Relaxed structures from a DFT study of a Ge vacancy near the interface of SiO2 on Si0.5Ge0.5(001) strained to Si

They can include metastable forms and reference structures, such as a clean host or a free molecule. Learned potentials proposed many of the starting structures, and made any amorphous part.

A periodic cell (Ge43H6O69Si89), relaxed in HSE06:
207
Lattice="10.8886 0 0 0 10.8886 0 0.5626 0.159 30.5215" pbc="T T T"
O 2.903 8.129 0.172
O 8.407 2.696 0.332
Si 1.715 7.081 0.639
Si 1.346 1.194 0.746
Si 4.411 4.195 0.68
Si 3.976 9.276 0.682
Si 7.308 1.558 0.791
Si 9.163 9.088 0.843
Si 9.485 3.796 0.923
Si 7.57 7.289 0.998
Si 2.809 5.419 1.957
Si 2.838 10.827 2.039
Ge 5.744 2.82 2.063
Ge 0.184 8.221 2.054
Ge 5.595 8.18 2.076
Si 8.284 10.828 2.147
Ge 0.167 2.643 2.208
Si 8.477 5.479 2.243
Ge 4.272 1.347 3.34
Ge 9.605 1.317 3.549
Si 1.576 4.081 3.481
Si 7.01 4.175 3.534
Ge 4.046 6.816 3.513
Si 6.932 9.52 3.518
Si 1.5 9.578 3.506
Ge 9.973 6.76 3.69
Si 2.939 2.698 4.764
Si 8.375 8.168 4.833
Si 8.318 2.781 4.879
Ge 5.527 5.456 4.867
Ge 0.12 10.875 4.912
Ge 5.561 10.867 4.872
Si 2.619 8.214 5.055
Ge 0.544 5.386 5.274
Ge 1.558 1.387 6.23
Ge 6.973 1.38 6.242
Si 4.155 4.07 6.201
Ge 6.988 6.822 6.232
Si 4.145 9.538 6.237
Si 9.698 4.048 6.269
Si 9.67 9.493 6.254
Si 2.516 5.358 7.326
Ge 0.484 8.157 7.312
Ge 5.591 2.802 7.648
Si 8.348 5.417 7.599
Ge 5.536 8.185 7.611
Si 2.882 10.903 7.64
Ge 10.997 2.671 7.683
Si 8.284 10.822 7.651
Ge 3.993 6.75 8.832
Ge 9.834 6.813 8.832
Ge 4.223 1.385 9.017
Si 1.509 4.04 9
Si 6.998 4.124 9.025
Si 1.544 9.532 8.976
Si 6.936 9.5 9.026
Ge 9.585 1.306 9.077
Ge 5.493 5.424 10.323
Si 8.385 8.147 10.269
Si 2.892 2.753 10.405
Ge 11.034 5.389 10.386
Si 2.843 8.189 10.377
Ge 11.008 10.8 10.426
Ge 5.571 10.875 10.427
Si 8.28 2.76 10.454
Ge 6.993 6.8 11.707
Ge 1.559 1.337 11.783
Si 4.209 4.081 11.816
Si 9.657 4.077 11.825
Ge 1.537 6.774 11.796
Si 9.593 9.448 11.773
Si 4.165 9.545 11.793
Ge 6.911 1.395 11.859
Ge 5.613 8.233 13.11
Si 8.23 10.786 13.132
Ge 11.069 2.724 13.191
Si 2.911 5.418 13.208
Si 8.3 5.412 13.195
Ge 10.956 8.102 13.174
Ge 5.541 2.794 13.33
Si 2.859 10.867 13.258
Ge 9.619 1.242 14.446
Si 1.457 9.441 14.515
Si 1.591 4.069 14.588
Ge 4.288 6.85 14.562
Si 6.908 9.525 14.617
Si 7.008 4.15 14.684
Ge 9.602 6.768 14.692
Ge 4.15 1.38 14.772
Si 10.928 10.712 15.822
Si 8.368 2.653 15.888
Si 2.817 8.163 15.912
Ge 11.11 5.375 16.008
Si 8.233 8.214 16.038
Ge 5.813 5.708 16.079
Ge 5.608 10.875 16.121
Si 2.999 2.984 16.167
O 1.052 0.848 16.596
Si 10.063 3.605 17.172
Si 4.219 4.589 17.302
Si 1.816 6.57 17.321
Si 3.98 9.59 17.325
Si 9.413 9.737 17.303
Si 7.31 1.169 17.355
Si 0.781 2.006 17.694
O 2.272 2.658 17.652
O 3.048 5.62 17.837
Ge 6.929 7.171 17.761
O 8.404 10.929 17.84
H 3.058 10.549 17.991
H 9.608 4.027 18.507
O 5.013 3.975 18.583
O 1.088 7.197 18.635
O 9.98 8.945 18.623
O 6.81 2.023 18.652
Si 5.329 8.555 18.882
O 11.203 1.276 19.056
Si 6.316 3.403 19.34
O 7.539 4.475 19.401
O 9.593 6.417 19.45
Si 10.634 7.67 19.388
Si 8.016 6.02 19.648
O 5.93 9.848 19.719
O 4.75 7.537 20.039
Si 10.927 1.266 20.642
O 5.839 3.096 20.835
O 11.065 8.164 20.865
O 9.341 1.203 21.017
O 0.676 2.62 21.212
O 7.766 6.305 21.241
Si 5.647 10.412 21.216
O 0.705 10.793 21.227
O 4.651 0.789 21.274
O 3.265 2.977 21.519
Si 4.58 7.676 21.649
Si 4.722 2.344 21.718
Si 10.938 9.443 21.843
O 7.048 10.901 21.827
O 1.605 4.974 21.953
O 3.065 7.265 22.019
O 4.945 9.207 22.049
Si 8.602 0.25 22.112
Si 1.799 3.355 22.097
O 9.356 9.708 22.086
O 5.558 6.697 22.47
Si 7.043 6.113 22.685
Si 2.35 6.086 22.861
O 5.235 2.523 23.243
O 6.982 4.559 23.151
O 0.771 9.154 23.248
O 8.754 0.913 23.569
O 1.559 2.819 23.597
O 3.487 5.259 23.657
O 7.751 6.949 23.879
O 1.365 6.723 23.962
Si 6.211 3.489 24.1
H 1.988 3.244 24.344
Si 0.673 8.094 24.458
O 10.038 7.765 24.794
O 7.227 2.552 24.928
Si 8.113 1.203 25.014
O 5.331 4.311 25.183
Si 3.932 5.106 25.19
Si 8.603 7.222 25.229
O 7.205 10.812 25.46
O 1.376 8.696 25.763
O 2.741 4.222 25.858
O 4.092 6.557 25.861
O 9.339 1.464 26.033
O 8.754 5.825 26.051
O 7.953 8.368 26.181
O 5.444 8.841 26.254
Si 6.891 9.563 26.452
H 2.835 10.637 26.454
O 0.783 2.673 26.738
Si 4.556 7.663 26.947
Si 2.143 9.45 26.967
Si 10.167 2.226 27.186
Si 2.055 3.57 27.169
O 9.382 3.615 27.528
Si 9.007 5.201 27.526
O 3.241 8.387 27.555
O 3.168 2.645 27.876
O 5.355 4.162 27.973
O 6.927 10.195 27.951
O 5.424 6.851 28.057
O 1.082 9.924 28.099
O 1.648 4.767 28.16
O 10.232 6.042 28.204
O 10.332 1.141 28.392
O 5.388 1.467 28.364
O 7.643 5.4 28.367
Si 4.6 2.858 28.587
Si 6.059 5.475 28.638
Si 6.201 0.242 29.054
Si 0.606 5.554 29.104
Si 11.013 10.736 29.121
O 1.435 6.734 29.834
O 9.939 9.699 29.773
O 5.186 10.196 29.905
O 7.309 0.942 29.992
H 7.923 7.051 30.109
O 4.403 3.216 30.155
O 10.889 4.536 30.184
O 5.783 5.421 30.24
H 2.532 2.209 30.264
O 0.94 0.34 30.421

A periodic cell (Ge43H6O69Si89, charge +1, net moment 1 μB), relaxed in HSE06:
207
Lattice="10.8886 0 0 0 10.8886 0 0.5626 0.159 30.5215" pbc="T T T"
O 2.896 8.153 0.14
O 8.407 2.687 0.311
Si 4.446 4.129 0.618
Si 1.721 7.079 0.567
Si 3.958 9.312 0.632
Si 1.337 1.242 0.775
Si 7.309 1.552 0.776
Si 7.557 7.328 0.848
Si 9.148 9.126 0.762
Si 9.478 3.799 0.887
Si 2.842 5.375 1.825
Ge 0.15 8.243 1.924
Ge 5.636 8.221 1.957
Si 2.817 10.825 2.043
Ge 5.749 2.792 2.074
Si 8.397 5.495 2.113
Si 8.293 10.837 2.143
Ge 0.15 2.692 2.248
Ge 4.19 6.736 3.291
Ge 4.228 1.368 3.356
Si 1.609 4.173 3.441
Si 1.461 9.507 3.438
Si 7.047 4.155 3.509
Ge 9.841 6.83 3.503
Si 6.889 9.55 3.487
Ge 9.639 1.292 3.579
Si 2.64 7.921 4.721
Si 2.9 2.752 4.779
Ge 5.558 5.438 4.83
Si 8.325 8.191 4.792
Si 8.412 2.841 4.895
Ge 0.151 10.8 4.929
Ge 5.477 10.826 4.88
Ge 0.627 5.802 5.007
Ge 1.557 1.374 6.217
Ge 6.965 1.389 6.214
Si 4.153 4.112 6.207
Si 9.853 4.243 6.229
Ge 6.985 6.821 6.213
Si 4.024 9.36 6.179
Si 9.644 9.448 6.261
Ge 0.162 2.748 7.64
Si 8.329 5.404 7.591
Ge 0.178 8.053 7.625
Ge 5.546 8.19 7.602
Si 2.827 10.803 7.595
Ge 5.557 2.768 7.663
Si 2.786 5.386 7.661
Si 8.288 10.842 7.655
Ge 4.165 1.317 8.988
Ge 9.62 1.355 9.037
Si 6.994 4.083 9.02
Ge 9.636 6.734 9.045
Ge 4.154 6.805 9.018
Si 1.513 9.48 9.011
Si 6.922 9.527 9.028
Si 1.521 4.04 9.077
Si 2.891 2.7 10.443
Ge 5.584 5.389 10.428
Si 8.275 8.167 10.384
Ge 10.999 10.817 10.434
Ge 5.546 10.877 10.442
Si 8.293 2.746 10.464
Ge 11.019 5.358 10.474
Si 2.842 8.197 10.455
Ge 1.546 1.317 11.834
Si 4.215 4.048 11.841
Ge 1.53 6.767 11.845
Ge 6.979 6.796 11.843
Si 9.578 9.47 11.796
Si 4.159 9.56 11.849
Ge 6.903 1.393 11.866
Si 9.641 4.045 11.886
Ge 11.054 2.697 13.246
Si 2.909 5.394 13.234
Ge 10.941 8.111 13.199
Ge 5.572 8.23 13.188
Si 8.209 10.79 13.161
Si 8.315 5.4 13.271
Si 2.852 10.866 13.316
Ge 5.549 2.781 13.367
Ge 9.593 1.228 14.493
Si 1.587 4.055 14.622
Ge 4.26 6.828 14.613
Si 1.444 9.431 14.552
Si 7.002 4.141 14.735
Ge 9.615 6.772 14.741
Si 6.902 9.524 14.657
Ge 4.155 1.378 14.812
Si 8.361 2.646 15.941
Si 10.921 10.707 15.86
Ge 11.118 5.37 16.046
Si 2.796 8.15 15.95
Ge 5.81 5.707 16.118
Si 8.239 8.221 16.071
Si 3.004 2.983 16.2
Ge 5.604 10.868 16.164
O 1.054 0.869 16.582
Si 10.066 3.602 17.209
Si 4.219 4.585 17.343
Si 7.304 1.159 17.404
Si 1.815 6.562 17.369
Si 3.967 9.58 17.35
Si 9.418 9.736 17.352
Si 0.786 2 17.712
O 2.278 2.649 17.68
Ge 6.933 7.175 17.782
O 3.049 5.614 17.878
O 8.398 10.919 17.881
H 3.041 10.539 18.011
H 9.623 4.026 18.547
O 5.011 3.96 18.614
O 6.803 2.012 18.695
O 1.089 7.192 18.675
O 9.981 8.938 18.663
Si 5.323 8.551 18.903
O 11.204 1.242 19.053
Si 6.317 3.398 19.374
O 7.54 4.472 19.405
Si 10.634 7.662 19.43
O 9.595 6.407 19.464
Si 8.018 6.014 19.658
O 5.91 9.856 19.723
O 4.759 7.526 20.054
Si 10.936 1.255 20.644
O 5.846 3.103 20.87
O 11.066 8.152 20.904
O 9.35 1.192 21.013
O 0.687 2.618 21.188
O 7.753 6.315 21.238
Si 5.644 10.412 21.23
O 0.719 10.787 21.233
O 4.657 0.794 21.301
O 3.269 2.984 21.535
Si 4.723 2.349 21.747
Si 4.58 7.672 21.665
O 7.058 10.882 21.82
Si 10.955 9.446 21.87
O 1.596 4.976 21.958
O 3.062 7.263 22.021
Si 8.608 0.246 22.113
Si 1.794 3.356 22.094
O 4.944 9.204 22.058
O 9.374 9.711 22.115
O 5.555 6.692 22.488
Si 7.045 6.114 22.687
Si 2.348 6.085 22.865
O 7.006 4.558 23.146
O 5.235 2.534 23.27
O 0.805 9.169 23.267
O 8.74 0.931 23.559
O 1.536 2.813 23.589
O 3.491 5.256 23.65
O 7.763 6.961 23.864
O 1.38 6.728 23.979
Si 6.229 3.501 24.106
H 1.985 3.219 24.334
Si 0.692 8.103 24.47
O 10.05 7.784 24.779
O 7.233 2.56 24.946
Si 8.112 1.206 25.009
O 5.365 4.355 25.176
Si 3.95 5.116 25.179
Si 8.62 7.23 25.207
O 7.21 10.813 25.464
O 2.784 4.202 25.848
O 1.371 8.7 25.792
O 4.079 6.567 25.859
O 9.352 1.451 26.016
O 8.781 5.828 26.018
O 7.968 8.362 26.174
O 5.458 8.837 26.249
Si 6.906 9.555 26.443
H 2.862 10.641 26.42
O 0.806 2.665 26.677
Si 4.563 7.667 26.94
Si 2.169 9.47 26.965
Si 10.19 2.238 27.138
Si 2.075 3.546 27.138
O 9.408 3.621 27.486
Si 9.017 5.198 27.486
O 3.262 8.406 27.561
O 3.17 2.614 27.872
O 5.338 4.16 27.929
O 6.954 10.161 27.956
O 1.648 4.738 28.128
O 5.423 6.844 28.053
O 1.141 9.977 28.12
O 10.228 6.032 28.201
O 5.442 1.455 28.254
O 7.644 5.38 28.315
O 10.364 1.191 28.371
Si 4.63 2.823 28.522
Si 6.064 5.458 28.594
Si 6.21 0.243 29.011
Si 0.615 5.533 29.067
Si 11.042 10.798 29.1
O 9.933 9.775 29.718
O 1.451 6.727 29.769
O 5.146 10.246 29.861
O 7.29 0.938 29.989
H 7.875 7.132 29.956
O 4.502 3.113 30.113
O 10.932 4.519 30.177
O 5.823 5.369 30.205
H 2.565 2.269 30.33
O 0.926 0.416 30.429

A periodic cell (Ge87H12O138Si178, charge +1, net moment 1 μB), relaxed in HSE06:
415
Lattice="10.8886 10.8886 0 -10.8886 10.8886 0 0.5626 0.159 30.5215" pbc="T T T"
O -8.002 8.137 0.147
O 2.897 8.19 0.156
O -2.464 2.72 0.335
O -2.507 13.551 0.273
Si 1.736 7.105 0.602
Si -6.922 9.287 0.626
Si 3.973 9.35 0.632
Si -6.47 15.042 0.632
Si 4.441 15.053 0.632
Si 1.714 17.953 0.592
Si -9.535 12.133 0.748
Si 1.341 12.152 0.686
Si -1.692 9.106 0.807
Si -3.589 12.414 0.768
Si 7.332 12.459 0.787
Si -3.363 18.243 0.769
Si -1.719 20.004 0.752
Si -1.381 3.811 0.93
Si -3.255 7.294 0.921
Si -1.446 14.672 0.853
Si 2.841 5.418 1.888
Ge -5.229 8.18 1.938
Ge 5.651 8.251 1.945
Si 2.832 16.28 1.877
Ge 0.2 8.242 2.014
Si -8.061 10.831 2.011
Si 2.854 10.932 1.986
Ge -5.168 13.66 2.041
Si -2.582 16.384 2.01
Ge 0.15 19.101 1.965
Si -2.583 10.822 2.14
Si 8.324 10.836 2.128
Ge 5.772 13.721 2.064
Si -2.394 5.5 2.231
Ge 0.118 13.52 2.17
Ge 0.185 2.678 2.253
Ge -6.661 6.753 3.32
Ge 4.221 6.799 3.309
Ge -6.65 12.235 3.344
Si -9.386 9.522 3.435
Si 1.54 9.61 3.409
Ge 4.25 12.318 3.36
Si 1.548 14.968 3.384
Ge -1.173 17.676 3.432
Si 1.612 4.15 3.487
Si -3.818 4.159 3.535
Si -3.978 9.52 3.473
Si 6.909 9.569 3.479
Si -3.888 15.042 3.463
Ge -1.261 12.175 3.57
Ge 9.667 12.168 3.576
Ge -0.924 6.814 3.66
Si 2.861 8.201 4.711
Si -8.003 8.154 4.753
Si -2.55 8.176 4.819
Si -7.973 13.603 4.785
Si 2.899 13.669 4.795
Ge -5.347 16.327 4.821
Ge 0.182 16.277 4.84
Si -2.582 19.077 4.794
Si -2.502 2.781 4.891
Ge -5.311 5.435 4.852
Ge 0.18 10.836 4.913
Ge -5.337 10.861 4.861
Ge 5.552 10.914 4.852
Si -2.58 13.666 4.856
Ge 0.161 21.673 4.932
Ge 0.571 5.523 5.265
Si 4.134 4.109 6.197
Ge -3.894 6.815 6.245
Si -6.728 9.498 6.214
Si -1.265 9.519 6.232
Si 4.146 9.513 6.192
Ge -9.337 12.247 6.232
Ge -3.949 12.287 6.231
Ge 1.558 12.289 6.229
Si -1.23 14.967 6.245
Si 4.202 14.982 6.243
Ge -3.925 17.704 6.212
Ge 1.573 17.683 6.217
Si -1.132 4.1 6.293
Ge 6.995 12.283 6.261
Si -1.278 20.362 6.269
Si 2.546 5.421 7.392
Si -2.586 5.369 7.625
Ge -5.315 8.201 7.632
Ge 5.529 8.191 7.601
Si -8.044 10.831 7.63
Si 8.267 10.821 7.65
Si 2.858 10.864 7.608
Ge -5.354 13.682 7.646
Ge 5.584 13.65 7.647
Si -2.593 16.298 7.611
Ge 0.142 19.039 7.63
Ge 0.115 2.662 7.692
Ge 0.028 8.232 7.748
Si -2.603 10.885 7.665
Ge 0.151 13.646 7.655
Si 2.876 16.306 7.655
Ge 4.01 6.792 8.882
Si 1.503 4.047 9.008
Si -3.945 9.542 9.04
Si 1.548 9.528 9.023
Si 6.909 9.506 9.041
Ge -6.72 12.242 9.007
Ge 4.184 12.246 9.016
Si -3.934 14.988 9.025
Ge -1.251 17.652 9.028
Si 1.504 20.394 9.033
Ge -1.263 6.703 9.065
Ge 9.591 12.181 9.091
Ge -1.27 12.272 9.061
Si 1.543 14.968 9.05
Si 6.979 14.956 9.059
Ge 4.203 17.697 9.069
Si 2.863 2.739 10.426
Ge 5.488 5.421 10.355
Si -2.61 8.179 10.404
Si 2.825 8.183 10.442
Si 8.268 8.151 10.386
Ge 0.102 10.841 10.447
Ge -5.339 10.895 10.442
Ge 5.546 10.877 10.441
Si 2.878 13.628 10.438
Ge 0.14 16.273 10.446
Ge 0.151 5.341 10.469
Si 8.282 13.618 10.483
Si -2.623 13.662 10.47
Ge 5.604 16.292 10.461
Si 2.838 19.089 10.454
Ge 0.126 21.693 10.472
Si 4.192 4.071 11.829
Ge 6.926 6.792 11.802
Si -1.296 9.475 11.81
Si 9.573 9.459 11.808
Si -6.736 9.574 11.838
Si 4.15 9.558 11.831
Ge -9.35 12.23 11.833
Ge 1.559 12.226 11.832
Si -1.25 4.046 11.884
Ge -3.892 6.791 11.869
Ge 1.522 6.763 11.854
Ge -3.986 12.29 11.877
Ge 6.895 12.271 11.889
Si -1.25 14.964 11.861
Si 4.214 14.953 11.854
Ge 1.529 17.66 11.852
Ge 0.052 8.108 13.215
Ge -5.326 8.241 13.18
Ge 5.554 8.23 13.179
Si -2.674 10.8 13.168
Si 8.214 10.785 13.175
Ge 0.151 13.601 13.226
Si -2.6 16.3 13.244
Si 2.908 16.288 13.246
Ge 0.047 18.998 13.208
Ge 0.161 2.705 13.253
Si -2.557 5.401 13.289
Si 2.904 5.398 13.253
Si -8.037 10.885 13.31
Si 2.85 10.868 13.307
Ge -5.36 13.687 13.355
Ge 5.535 13.673 13.373
Ge -1.289 12.132 14.495
Ge 9.594 12.123 14.503
Si 1.445 20.332 14.543
Si 1.576 4.054 14.633
Ge 4.248 6.844 14.622
Si 1.449 9.44 14.551
Si -3.991 9.529 14.647
Si 6.892 9.521 14.649
Si 1.577 14.939 14.616
Ge 4.253 17.732 14.616
Si -3.893 15.033 14.718
Si 7 15.025 14.733
Ge -1.293 17.66 14.731
Ge -1.267 6.771 14.762
Ge -6.743 12.281 14.814
Ge 4.146 12.269 14.817
Si 0.038 10.718 15.858
Si -2.535 13.543 15.936
Si 0.039 21.602 15.863
Si 2.789 8.164 15.968
Si 8.359 13.538 15.951
Ge 0.219 16.257 16.035
Si 2.791 19.057 15.957
Ge 0.235 5.368 16.068
Ge -5.081 5.713 16.112
Ge 5.808 5.713 16.114
Si -2.657 8.23 16.072
Si 8.23 8.226 16.073
Si 2.997 2.991 16.213
Ge -5.284 10.876 16.158
Ge 5.604 10.867 16.161
Si 2.991 13.874 16.201
O 1.067 0.873 16.584
O 1.062 11.765 16.584
Si -0.822 3.599 17.224
Si -0.829 14.496 17.208
Si 4.219 4.598 17.347
Si -1.474 9.747 17.347
Si 4.211 15.483 17.336
Si 1.815 6.569 17.378
Si -6.917 9.594 17.356
Si 3.97 9.596 17.361
Si 9.415 9.742 17.351
Si 7.299 12.049 17.402
Si -3.588 12.055 17.397
Si 1.804 17.456 17.357
Si 0.79 1.998 17.717
O 2.279 2.653 17.699
Si 0.782 12.897 17.71
O 2.272 13.551 17.69
Ge -3.961 7.177 17.779
Ge 6.93 7.177 17.785
O 3.056 5.631 17.891
O -2.486 10.935 17.881
O 8.4 10.928 17.886
O 3.04 16.512 17.871
H -7.832 10.558 18.023
H 3.053 10.56 18.027
H -1.268 14.916 18.548
H -1.259 4.011 18.569
O -5.88 14.858 18.62
O 5 14.854 18.61
O 1.089 7.201 18.686
O -0.912 8.946 18.66
O -4.089 12.906 18.691
O 6.791 12.901 18.695
O 1.078 18.081 18.669
O -0.917 19.829 18.667
Si -5.563 8.552 18.902
Si 5.327 8.556 18.904
O 0.323 1.227 19.055
O 0.314 12.138 19.053
O -3.358 4.474 19.402
Si -0.262 7.668 19.426
Si -4.574 14.29 19.375
Si 6.307 14.291 19.368
O -3.351 15.362 19.417
Si -0.262 18.552 19.427
O -1.3 6.412 19.46
O -1.3 17.298 19.474
Si -2.876 6.016 19.652
O -4.964 9.848 19.729
O 5.925 9.852 19.735
Si -2.878 16.907 19.666
O -6.13 7.529 20.055
O 4.755 7.533 20.055
Si 0.047 1.244 20.643
Si 0.04 12.149 20.641
O 0.159 8.158 20.904
O -5.045 13.988 20.871
O 5.837 13.998 20.866
O 0.173 19.039 20.904
O -1.547 12.085 21.007
O 9.348 12.072 21.008
O 0.685 2.609 21.188
O -3.134 6.309 21.238
Si -5.241 10.409 21.23
Si 5.649 10.412 21.236
O -10.172 10.781 21.246
O 0.711 10.792 21.232
O 0.677 13.511 21.194
O -6.233 11.675 21.291
O 4.66 11.681 21.298
O -3.138 17.201 21.251
O -7.621 13.857 21.54
O 3.261 13.864 21.533
Si -6.305 7.673 21.665
Si 4.575 7.676 21.664
Si -6.164 13.227 21.744
Si 4.72 13.236 21.742
O -3.835 10.891 21.831
O 7.057 10.888 21.839
O 1.607 4.97 21.922
Si 0.057 9.452 21.867
Si 0.061 20.327 21.875
O 3.054 7.272 22.017
O 1.598 15.865 21.957
O 3.066 18.151 22.023
Si 1.793 3.352 22.086
O -5.942 9.204 22.062
O 4.945 9.205 22.064
O -1.52 9.723 22.126
O 9.37 9.708 22.124
Si -2.284 11.147 22.115
Si 8.61 11.135 22.118
Si 1.79 14.244 22.095
O -5.329 6.697 22.492
O 5.542 6.688 22.486
Si -3.841 6.112 22.687
Si -3.858 17 22.695
Si 2.339 6.081 22.841
Si 2.354 16.969 22.864
O -3.889 4.557 23.148
O -3.9 15.444 23.156
O 0.804 9.169 23.259
O -5.649 13.402 23.268
O 5.231 13.42 23.267
O 0.797 20.043 23.273
O 1.526 2.834 23.588
O 3.479 5.261 23.641
O -2.146 11.847 23.554
O 8.759 11.831 23.558
O 1.534 13.705 23.591
O 3.499 16.136 23.643
O 1.337 6.704 23.934
O -3.114 6.951 23.866
O -3.156 17.845 23.884
O 1.393 17.608 23.986
Si -4.673 14.381 24.112
Si 6.223 14.386 24.105
H 1.952 3.262 24.334
H 1.979 14.116 24.336
Si 0.691 8.089 24.449
Si 0.683 18.973 24.472
O -0.839 7.803 24.792
O -0.846 18.628 24.76
O 7.232 13.448 24.94
Si -2.776 12.101 25.008
Si 8.124 12.103 25.008
O -3.662 13.452 24.958
Si 3.938 5.13 25.171
Si -2.265 7.232 25.213
O -5.555 15.221 25.176
O 5.357 15.23 25.181
Si 3.944 15.997 25.177
Si -2.279 18.106 25.217
O -3.676 10.81 25.44
O 7.231 10.813 25.454
O 4.112 6.585 25.832
O 1.426 8.65 25.754
O 2.768 15.09 25.837
O 1.339 19.573 25.804
O 2.748 4.261 25.854
O 4.077 17.449 25.853
O -2.095 5.837 26.032
O -1.536 12.336 26.018
O 9.357 12.362 26.019
O -2.133 16.705 26.033
O -2.933 8.362 26.17
O 7.987 8.369 26.181
O -5.441 8.84 26.216
O 5.479 8.85 26.256
Si -3.994 9.558 26.423
Si 6.928 9.566 26.448
H -8.035 10.627 26.37
H 2.865 10.622 26.411
O 0.795 2.703 26.689
O 0.812 13.535 26.702
Si -6.328 7.672 26.923
Si 4.587 7.67 26.933
Si 2.18 9.439 26.941
Si -8.726 9.471 26.949
Si 2.068 3.58 27.147
Si 2.081 14.43 27.14
Si -0.703 2.256 27.153
Si -0.696 13.106 27.154
O -1.494 3.633 27.511
Si -1.865 5.215 27.507
O -7.63 8.411 27.543
O -1.475 14.495 27.495
Si -1.869 16.073 27.498
O 3.28 8.395 27.558
O -7.711 13.521 27.835
O -3.957 10.172 27.929
O 6.981 10.193 27.95
O 3.196 13.511 27.857
O -5.53 15.048 27.936
O 5.352 15.071 27.938
O 5.45 6.84 28.038
O -5.458 6.867 28.039
O 1.102 9.921 28.053
O 1.662 15.625 28.129
O 1.157 20.893 28.108
O 1.663 4.751 28.17
O -0.644 6.042 28.211
O -0.647 16.916 28.183
O -3.239 5.415 28.332
O -5.467 12.354 28.294
O 5.464 12.374 28.271
O -0.521 1.2 28.375
O -0.53 12.038 28.372
O -3.229 16.252 28.351
Si -6.272 13.731 28.53
Si 4.642 13.736 28.534
Si -4.813 16.347 28.609
Si 6.066 16.376 28.603
Si -4.697 11.118 29.009
Si 6.235 11.154 29.015
Si 0.626 5.558 29.099
Si 0.165 10.745 29.078
Si 11.049 10.801 29.099
Si 0.618 16.412 29.066
O -0.913 9.725 29.749
O 9.955 9.759 29.702
O 1.46 6.755 29.801
O -5.757 10.21 29.835
O 5.17 10.253 29.843
O 1.449 17.594 29.79
H -3.098 18.161 29.864
H -2.868 7.019 30.04
O -3.603 11.78 29.99
O 7.315 11.85 29.991
O 4.486 14.04 30.121
O -6.458 14.06 30.107
O 0.02 15.383 30.145
O 0.042 4.556 30.209
H 2.466 13.241 30.23
O -5.086 16.277 30.214
O 5.8 16.301 30.208
H 2.512 2.279 30.267
O 1.019 11.232 30.357
O -9.969 11.297 30.437
